Calculated properties

When a superlattice of alternating (001) layers of anatase TiO₂ and ZrO₂ (alternating layers 2 and 2 cation planes thick, no external stress, P21/m structure, ideal anatase setting with a ≤ b) is calculated with PBEsol (remark: the same calculation in r2SCAN+rVV10 missed its lab check), the soft-mode frequency along the a axis is 50 cm-1, the ω_soft (E ∥ b) is 162 cm-1, the soft-mode frequency along the c axis is 295 cm-1, the fractional soft-mode contribution to ε_ion along a is 0.23, the fractional soft-mode contribution to ε_ion along b is 0.10 and the soft-mode dielectric strength normalised to the sum over all polar phonons (E ∥ c) is 0.10.
When one HF molecule in a-Si:H with 10 at.% H (H₁₂Si₁₀₈ model) (passing through one cell's bottleneck, a ring of 7 Si, centre 1.93 Å from the closest atom of the undisturbed matrix, closest approach of H to Si 1.87 Å) is calculated with r²SCAN on r²SCAN+rVV10 geometries (remark: not checked against measurements; a learned potential made the glass; for the intact gas, which may also react with the glass), the gas permeation barrier, taken as the maximum insertion energy along the easiest path through the glass with respect to the free gas is 2.69 eV and the Ea for diffusion (highest transition state on the easiest route through the glass vs. the most stable site) is 2.96 eV.
When the SiHBrI + H channel of gas-phase SiH₂BrI dissociation is calculated with CCSD(T)//ωB97X-D3(BJ) (remark: not checked against measurements), the D_0 is 3.75 eV.
We ran r²SCAN on r²SCAN+rVV10 geometries on the reaction Hf-O + H2O → Hf-OH + H-O of one molecule with one Hf-O bond in amorphous HfSiO₄ network (one scissile bond of 2.1 Å selected for a low-lying transition state, with 5 O around the target Hf and 3 Hf around the leaving O, whose other bonds are at 97° and 108° to it) (remark: the same calculation in r2SCAN+rVV10 missed its lab check on reaction energies; a learned potential made the glass; the search is unsure in glasses with a metal; the attacked bond doesn't fully break) and found that its energy change on reaction, starting from the free gas and the gas-free glass (negative when favoured) is -0.65 eV.